Relaxed structures from a DFT study of W(CO)6 adsorbed on GaN(0001), with NH2 on three in four of the top Ga atoms and NH3 on the rest

They can include metastable forms and reference structures, such as a clean host or a free molecule. Learned potentials proposed many of the starting structures, and made any amorphous part.

A slab (C6Ga48H36N60O6W), relaxed in r2SCAN+rVV10 with the first 57 atoms held:
157
Lattice="11.0056 0 0 -5.5028 9.5311 0 0 0 33" pbc="T T F"
H 1.828 0.011 5
H -0.904 1.588 5
H 1.828 3.165 5
H 7.331 3.188 5
H 4.598 4.766 5
H 7.33 6.342 5
H 1.827 6.365 5
H -0.904 7.942 5
H 1.828 9.52 5
N 7.339 0.003 6.02
N 4.586 1.588 5.954
N 10.085 1.588 6.02
N 1.836 3.18 6.02
N 7.339 3.174 6.02
N -0.917 4.766 5.954
N 4.582 4.766 6.02
N -3.667 6.357 6.02
N 1.836 6.351 6.02
N -0.921 7.942 6.02
N 4.586 7.943 5.954
N -3.667 9.528 6.02
Ga 3.708 0.068 6.603
Ga 0.917 1.588 6.64
Ga 6.341 1.589 6.604
Ga 3.708 3.109 6.603
Ga -1.795 3.245 6.604
Ga 0.839 4.766 6.603
Ga 6.42 4.766 6.64
Ga -1.795 6.286 6.603
Ga 3.708 6.422 6.603
Ga 0.917 7.943 6.64
Ga 6.342 7.943 6.603
Ga 3.708 9.463 6.604
N 3.668 0 8.56
N 9.171 0 8.56
N 0.917 1.589 8.56
N 6.42 1.589 8.56
N -1.834 3.177 8.56
N 3.668 3.177 8.56
N 0.917 4.766 8.56
N 6.42 4.766 8.56
N -1.834 6.354 8.56
N 3.668 6.354 8.56
N -4.586 7.943 8.56
N 0.917 7.943 8.56
Ga 1.834 0 9.198
Ga 7.337 0 9.198
Ga -0.917 1.589 9.198
Ga 4.586 1.589 9.198
Ga 1.834 3.177 9.198
Ga 7.337 3.177 9.198
Ga -0.917 4.766 9.198
Ga 4.586 4.766 9.198
Ga -3.668 6.354 9.198
Ga 1.834 6.354 9.198
Ga -0.917 7.943 9.198
Ga 4.586 7.943 9.198
N 1.836 0.004 11.144
N -0.911 1.586 11.137
N 4.586 1.587 11.146
N 1.831 3.172 11.137
N 7.337 3.183 11.137
N -0.919 4.766 11.146
N 4.592 4.765 11.136
N 1.832 6.36 11.137
N 7.334 6.354 11.144
N -0.915 7.94 11.144
N 4.587 7.944 11.146
N 1.829 9.528 11.137
Ga 9.165 0.005 11.781
Ga 0.917 1.588 11.804
Ga 6.428 1.593 11.781
Ga 3.665 3.182 11.777
Ga 9.171 3.169 11.781
Ga 0.924 4.767 11.778
Ga 6.421 4.766 11.804
Ga 3.667 6.348 11.777
Ga -1.839 6.356 11.791
Ga -4.581 7.947 11.791
Ga 0.917 7.944 11.804
Ga -1.833 9.526 11.791
N 9.157 0.006 13.721
N 0.918 1.587 13.744
N 6.433 1.599 13.721
N 3.662 3.185 13.716
N 9.174 3.162 13.722
N 0.928 4.768 13.716
N 6.422 4.767 13.744
N 3.666 6.345 13.716
N -1.844 6.351 13.744
N 0.916 7.944 13.744
N -4.582 7.954 13.744
N -1.825 9.524 13.744
Ga 4.592 1.601 14.281
Ga -0.909 4.755 14.283
Ga 4.573 7.942 14.281
Ga 1.845 0.014 14.406
Ga 7.325 0.003 14.397
Ga 10.094 1.577 14.397
Ga 1.831 3.179 14.395
Ga 7.346 3.188 14.398
Ga 4.586 4.762 14.395
Ga 1.838 6.357 14.395
Ga 7.321 6.356 14.406
Ga -0.91 7.928 14.406
N 7.186 0.071 16.313
N 1.984 0.166 16.307
N 10.104 1.423 16.313
N 4.653 1.688 16.268
N 1.753 3.207 16.313
N 7.474 3.273 16.313
N -0.863 4.659 16.27
N 4.603 4.68 16.312
N 1.903 6.412 16.312
N 7.12 6.4 16.306
N -0.847 7.731 16.306
N 4.467 7.951 16.268
H 4.697 2.688 16.539
H -0.018 4.121 16.541
H 3.579 7.489 16.539
H 5.495 1.175 16.579
H 1.853 2.228 16.595
H -1.728 4.186 16.581
H 5.4 5.257 16.594
H 1.005 6.814 16.595
H 4.49 8.937 16.579
H 8.05 0.44 16.703
H 3.8 1.276 16.652
H -0.063 1.864 16.679
H 9.353 1.986 16.703
H 7.362 2.341 16.703
H 2.601 3.637 16.673
H 6.672 3.779 16.679
H 3.806 5.199 16.674
H 1.851 5.462 16.673
H -0.793 5.604 16.654
H -3.665 7.301 16.711
H 5.251 7.419 16.652
H -1.739 7.472 16.71
H 1.646 8.655 16.679
H -2.849 9.054 16.71
H 1.119 0.09 16.83
H 7.618 5.689 16.83
H -0.481 8.518 16.83
O 3.34 2.152 19.042
O 0.238 5.599 19.045
O 4.787 6.572 19.038
C 3.141 3.113 19.629
C 1.173 5.301 19.632
C 4.058 5.915 19.624
W 2.795 4.779 20.769
C 1.563 3.666 21.967
C 4.387 4.268 21.951
C 2.452 6.413 21.954
O 0.879 3.045 22.64
O 5.275 3.984 22.612
O 2.26 7.323 22.618

A slab (C6Ga48H36N60O6W), relaxed in r2SCAN+rVV10 with the first 57 atoms held:
157
Lattice="11.0056 0 0 -5.5028 9.5311 0 0 0 33" pbc="T T F"
H 1.828 0.011 5
H -0.904 1.588 5
H 1.828 3.165 5
H 7.331 3.188 5
H 4.598 4.766 5
H 7.33 6.342 5
H 1.827 6.365 5
H -0.904 7.942 5
H 1.828 9.52 5
N 7.339 0.003 6.02
N 4.586 1.588 5.954
N 10.085 1.588 6.02
N 1.836 3.18 6.02
N 7.339 3.174 6.02
N -0.917 4.766 5.954
N 4.582 4.766 6.02
N -3.667 6.357 6.02
N 1.836 6.351 6.02
N -0.921 7.942 6.02
N 4.586 7.943 5.954
N -3.667 9.528 6.02
Ga 3.708 0.068 6.603
Ga 0.917 1.588 6.64
Ga 6.341 1.589 6.604
Ga 3.708 3.109 6.603
Ga -1.795 3.245 6.604
Ga 0.839 4.766 6.603
Ga 6.42 4.766 6.64
Ga -1.795 6.286 6.603
Ga 3.708 6.422 6.603
Ga 0.917 7.943 6.64
Ga 6.342 7.943 6.603
Ga 3.708 9.463 6.604
N 3.668 0 8.56
N 9.171 0 8.56
N 0.917 1.589 8.56
N 6.42 1.589 8.56
N -1.834 3.177 8.56
N 3.668 3.177 8.56
N 0.917 4.766 8.56
N 6.42 4.766 8.56
N -1.834 6.354 8.56
N 3.668 6.354 8.56
N -4.586 7.943 8.56
N 0.917 7.943 8.56
Ga 1.834 0 9.198
Ga 7.337 0 9.198
Ga -0.917 1.589 9.198
Ga 4.586 1.589 9.198
Ga 1.834 3.177 9.198
Ga 7.337 3.177 9.198
Ga -0.917 4.766 9.198
Ga 4.586 4.766 9.198
Ga -3.668 6.354 9.198
Ga 1.834 6.354 9.198
Ga -0.917 7.943 9.198
Ga 4.586 7.943 9.198
N 1.835 0.003 11.144
N -0.912 1.586 11.137
N 4.586 1.587 11.146
N 1.83 3.172 11.136
N 7.337 3.183 11.137
N -0.919 4.766 11.146
N 4.592 4.765 11.136
N 1.832 6.36 11.137
N 7.334 6.353 11.144
N -0.915 7.94 11.144
N 4.587 7.944 11.146
N 1.829 9.528 11.137
Ga 9.165 0.005 11.781
Ga 0.917 1.588 11.804
Ga 6.428 1.592 11.781
Ga 3.664 3.182 11.777
Ga 9.171 3.169 11.781
Ga 0.924 4.767 11.778
Ga 6.421 4.766 11.804
Ga 3.666 6.348 11.777
Ga -1.84 6.356 11.791
Ga -4.581 7.946 11.791
Ga 0.917 7.943 11.804
Ga -1.833 9.525 11.791
N 9.156 0.006 13.722
N 0.917 1.587 13.744
N 6.433 1.598 13.721
N 3.662 3.185 13.715
N 9.174 3.161 13.722
N 0.928 4.767 13.716
N 6.422 4.766 13.743
N 3.665 6.344 13.716
N -1.845 6.351 13.744
N 0.916 7.943 13.744
N -4.583 7.953 13.744
N -1.826 9.523 13.744
Ga 4.592 1.601 14.282
Ga -0.909 4.754 14.282
Ga 4.572 7.941 14.282
Ga 1.844 0.013 14.406
Ga 7.324 0.002 14.397
Ga 10.093 1.576 14.398
Ga 1.831 3.179 14.395
Ga 7.346 3.187 14.397
Ga 4.586 4.761 14.395
Ga 1.838 6.356 14.395
Ga 7.321 6.356 14.406
Ga -0.91 7.927 14.406
N 7.186 0.07 16.313
N 1.983 0.166 16.306
N 10.103 1.422 16.313
N 4.652 1.687 16.268
N 1.751 3.206 16.312
N 7.474 3.272 16.313
N -0.864 4.658 16.269
N 4.602 4.678 16.312
N 1.902 6.41 16.312
N 7.119 6.399 16.306
N -0.848 7.731 16.306
N 4.466 7.949 16.27
H 4.696 2.688 16.539
H -0.02 4.12 16.54
H 3.579 7.487 16.54
H 5.495 1.174 16.579
H 1.853 2.227 16.594
H -1.729 4.185 16.58
H 5.399 5.254 16.595
H 1.004 6.813 16.595
H 4.49 8.935 16.581
H 8.05 0.438 16.703
H 3.799 1.275 16.652
H -0.063 1.863 16.679
H 9.352 1.986 16.703
H 7.361 2.34 16.703
H 2.6 3.636 16.673
H 6.672 3.778 16.679
H 3.805 5.197 16.673
H 1.85 5.461 16.673
H -0.794 5.603 16.653
H -3.665 7.301 16.71
H 5.25 7.416 16.653
H -1.74 7.472 16.71
H 1.645 8.654 16.679
H -2.85 9.055 16.71
H 1.118 0.09 16.83
H 7.617 5.688 16.83
H -0.481 8.518 16.83
O 3.293 2.109 19.035
O 0.212 5.586 19.045
O 4.758 6.526 19.041
C 3.097 3.07 19.622
C 1.143 5.276 19.631
C 4.028 5.87 19.627
W 2.76 4.734 20.767
C 4.346 4.201 21.947
C 1.516 3.622 21.953
C 2.428 6.361 21.965
O 0.825 3.001 22.618
O 5.23 3.903 22.607
O 2.244 7.266 22.638

A slab (C6Ga48H36N60O6W), relaxed in r2SCAN+rVV10 with the first 57 atoms held:
157
Lattice="11.0056 0 0 -5.5028 9.5311 0 0 0 33" pbc="T T F"
H 1.828 0.011 5
H -0.904 1.588 5
H 1.828 3.165 5
H 7.331 3.188 5
H 4.598 4.766 5
H 7.33 6.342 5
H 1.827 6.365 5
H -0.904 7.942 5
H 1.828 9.52 5
N 7.339 0.003 6.02
N 4.586 1.588 5.954
N 10.085 1.588 6.02
N 1.836 3.18 6.02
N 7.339 3.174 6.02
N -0.917 4.766 5.954
N 4.582 4.766 6.02
N -3.667 6.357 6.02
N 1.836 6.351 6.02
N -0.921 7.942 6.02
N 4.586 7.943 5.954
N -3.667 9.528 6.02
Ga 3.708 0.068 6.603
Ga 0.917 1.588 6.64
Ga 6.341 1.589 6.604
Ga 3.708 3.109 6.603
Ga -1.795 3.245 6.604
Ga 0.839 4.766 6.603
Ga 6.42 4.766 6.64
Ga -1.795 6.286 6.603
Ga 3.708 6.422 6.603
Ga 0.917 7.943 6.64
Ga 6.342 7.943 6.603
Ga 3.708 9.463 6.604
N 3.668 0 8.56
N 9.171 0 8.56
N 0.917 1.589 8.56
N 6.42 1.589 8.56
N -1.834 3.177 8.56
N 3.668 3.177 8.56
N 0.917 4.766 8.56
N 6.42 4.766 8.56
N -1.834 6.354 8.56
N 3.668 6.354 8.56
N -4.586 7.943 8.56
N 0.917 7.943 8.56
Ga 1.834 0 9.198
Ga 7.337 0 9.198
Ga -0.917 1.589 9.198
Ga 4.586 1.589 9.198
Ga 1.834 3.177 9.198
Ga 7.337 3.177 9.198
Ga -0.917 4.766 9.198
Ga 4.586 4.766 9.198
Ga -3.668 6.354 9.198
Ga 1.834 6.354 9.198
Ga -0.917 7.943 9.198
Ga 4.586 7.943 9.198
N 1.835 0.003 11.144
N -0.912 1.587 11.137
N 4.586 1.587 11.146
N 1.83 3.172 11.136
N 7.337 3.183 11.137
N -0.919 4.766 11.146
N 4.593 4.765 11.136
N 1.832 6.36 11.136
N 7.334 6.353 11.145
N -0.915 7.939 11.144
N 4.587 7.944 11.146
N 1.829 9.528 11.137
Ga 9.164 0.005 11.781
Ga 0.917 1.587 11.803
Ga 6.428 1.593 11.781
Ga 3.665 3.183 11.776
Ga 9.171 3.17 11.783
Ga 0.923 4.767 11.777
Ga 6.421 4.766 11.805
Ga 3.667 6.348 11.776
Ga -1.839 6.355 11.792
Ga -4.581 7.946 11.791
Ga 0.916 7.944 11.803
Ga -1.833 9.525 11.791
N 9.155 0.007 13.721
N 0.917 1.585 13.742
N 6.432 1.6 13.722
N 3.664 3.186 13.713
N 9.175 3.163 13.724
N 0.928 4.767 13.714
N 6.421 4.767 13.744
N -1.844 6.349 13.746
N 3.666 6.345 13.713
N 0.915 7.945 13.742
N -4.583 7.953 13.745
N -1.826 9.523 13.744
Ga 4.592 1.601 14.28
Ga -0.907 4.753 14.289
Ga 4.571 7.943 14.28
Ga 1.844 0.014 14.406
Ga 7.323 0.003 14.399
Ga 10.093 1.576 14.399
Ga 1.833 3.178 14.39
Ga 7.346 3.188 14.4
Ga 4.585 4.763 14.395
Ga 1.838 6.357 14.389
Ga 7.321 6.356 14.405
Ga -0.909 7.927 14.405
N 7.173 0.073 16.312
N 1.982 0.16 16.31
N 10.101 1.42 16.313
N 4.633 1.691 16.267
N 1.741 3.194 16.302
N 7.47 3.28 16.314
N -0.846 4.66 16.281
N 4.602 4.688 16.316
N 1.905 6.423 16.303
N 7.121 6.388 16.307
N -0.852 7.727 16.308
N 4.458 7.953 16.266
H 4.675 2.691 16.536
H 0 4.117 16.544
H 3.567 7.488 16.529
H 5.472 1.182 16.59
H 3.773 1.275 16.635
H 1.848 2.217 16.585
H -1.711 4.19 16.596
H 5.403 5.269 16.585
H 1.01 6.827 16.59
H 4.48 8.939 16.578
H 8.028 0.453 16.711
H -0.071 1.869 16.681
H 9.345 1.978 16.702
H 7.357 2.352 16.715
H 2.568 3.643 16.688
H 6.663 3.783 16.673
H 3.806 5.209 16.677
H 1.86 5.482 16.682
H -0.773 5.608 16.657
H -3.677 7.285 16.727
H 5.241 7.423 16.653
H -1.75 7.47 16.699
H 1.642 8.658 16.68
H -2.864 9.031 16.707
H 1.112 0.085 16.827
H 7.624 5.673 16.821
H -0.494 8.519 16.829
O 5.566 2.635 19.059
O 1.487 4.925 19.143
O 5.526 7.233 19.124
C 5.058 3.46 19.663
C 2.475 4.915 19.716
C 5.035 6.385 19.715
W 4.193 4.899 20.84
C 3.373 3.424 22.001
C 5.862 4.884 22.024
C 3.358 6.317 22.058
O 2.918 2.601 22.651
O 6.792 4.875 22.688
O 2.893 7.108 22.74

A slab (C6Ga48H36N60O6W), relaxed in r2SCAN+rVV10 with the first 57 atoms held:
157
Lattice="11.0056 0 0 -5.5028 9.5311 0 0 0 33" pbc="T T F"
H 1.828 0.011 5
H -0.904 1.588 5
H 1.828 3.165 5
H 7.331 3.188 5
H 4.598 4.766 5
H 7.33 6.342 5
H 1.827 6.365 5
H -0.904 7.942 5
H 1.828 9.52 5
N 7.339 0.003 6.02
N 4.586 1.588 5.954
N 10.085 1.588 6.02
N 1.836 3.18 6.02
N 7.339 3.174 6.02
N -0.917 4.766 5.954
N 4.582 4.766 6.02
N -3.667 6.357 6.02
N 1.836 6.351 6.02
N -0.921 7.942 6.02
N 4.586 7.943 5.954
N -3.667 9.528 6.02
Ga 3.708 0.068 6.603
Ga 0.917 1.588 6.64
Ga 6.341 1.589 6.604
Ga 3.708 3.109 6.603
Ga -1.795 3.245 6.604
Ga 0.839 4.766 6.603
Ga 6.42 4.766 6.64
Ga -1.795 6.286 6.603
Ga 3.708 6.422 6.603
Ga 0.917 7.943 6.64
Ga 6.342 7.943 6.603
Ga 3.708 9.463 6.604
N 3.668 0 8.56
N 9.171 0 8.56
N 0.917 1.589 8.56
N 6.42 1.589 8.56
N -1.834 3.177 8.56
N 3.668 3.177 8.56
N 0.917 4.766 8.56
N 6.42 4.766 8.56
N -1.834 6.354 8.56
N 3.668 6.354 8.56
N -4.586 7.943 8.56
N 0.917 7.943 8.56
Ga 1.834 0 9.198
Ga 7.337 0 9.198
Ga -0.917 1.589 9.198
Ga 4.586 1.589 9.198
Ga 1.834 3.177 9.198
Ga 7.337 3.177 9.198
Ga -0.917 4.766 9.198
Ga 4.586 4.766 9.198
Ga -3.668 6.354 9.198
Ga 1.834 6.354 9.198
Ga -0.917 7.943 9.198
Ga 4.586 7.943 9.198
N 1.83 0.006 11.143
N 7.336 -0.001 11.132
N -0.907 1.588 11.138
N 4.586 1.597 11.145
N 1.833 3.177 11.147
N 7.34 3.184 11.137
N 4.59 4.758 11.144
N 7.338 6.347 11.138
N 1.83 6.355 11.141
N -0.915 7.942 11.136
N 4.58 7.938 11.138
N -0.916 4.768 11.153
Ga 3.672 0 11.774
Ga 9.17 0.004 11.777
Ga 0.918 1.594 11.806
Ga 6.429 1.593 11.778
Ga 3.664 3.181 11.799
Ga 9.171 3.168 11.784
Ga 0.921 4.767 11.793
Ga 6.422 4.765 11.808
Ga 3.666 6.344 11.784
Ga -1.839 6.361 11.792
Ga 0.918 7.947 11.794
Ga 6.418 7.935 11.77
N 9.175 0.008 13.711
N 6.433 1.595 13.712
N 9.177 3.161 13.724
N 6.422 4.763 13.745
N 3.664 6.335 13.722
N -1.841 6.363 13.747
N 6.411 7.93 13.703
N 0.917 7.954 13.723
N -1.827 9.53 13.71
N 0.924 1.597 13.764
N 3.653 3.175 13.767
N 0.924 4.76 13.753
Ga 4.599 1.577 14.301
Ga -0.925 4.763 14.293
Ga 4.574 7.937 14.285
Ga -3.666 9.511 14.337
Ga 7.342 0.002 14.386
Ga 10.091 1.58 14.414
Ga 1.831 3.179 14.397
Ga 7.342 3.179 14.393
Ga 4.595 4.764 14.423
Ga 1.835 6.376 14.397
Ga 7.318 6.356 14.416
Ga -0.908 7.943 14.396
N -3.56 9.452 16.223
N 7.283 0.098 16.295
N 10.15 1.405 16.311
N 4.8 1.656 16.274
N 7.494 3.268 16.302
O 1.727 3.57 16.338
N 4.668 4.57 16.309
N -1.027 4.651 16.277
N 7.141 6.378 16.313
N 1.887 6.56 16.28
N 4.499 7.919 16.262
N -0.979 8.13 16.279
H -2.686 8.948 16.439
H 5.693 1.173 16.505
H 4.843 2.664 16.525
H -1.916 4.13 16.497
H 3.608 7.458 16.534
H 8.154 0.511 16.624
H -0.207 4.166 16.643
H 0.988 6.92 16.59
H 5.294 7.381 16.629
H 4.508 8.893 16.601
H 0.082 1.533 16.676
H 7.51 2.341 16.715
H 6.637 3.68 16.666
H 5.245 5.29 16.735
H 7.398 5.496 16.743
H -1.062 5.556 16.73
H 1.967 5.654 16.731
H -0.207 8.632 16.702
H 1.823 8.684 16.669
H -4.323 8.968 16.677
H 4.051 1.227 16.804
H 9.567 2.05 16.832
H 3.76 4.627 16.753
H -3.303 7.088 16.764
H -1.203 7.371 16.904
H 2.098 1.171 17.071
C 1.898 3.234 17.606
N 2.196 1.966 17.821
H 2.26 1.681 18.786
O -0.629 6.577 18.825
O 3.976 6.534 18.932
C 0.214 5.796 18.988
C 3.116 5.79 19.113
W 1.621 4.475 19.523
C 0.112 3.13 19.801
O -0.75 2.376 19.887
C 3.04 3.306 20.428
O 3.83 2.706 21.005
C 1.368 5.271 21.35
O 1.213 5.712 22.4
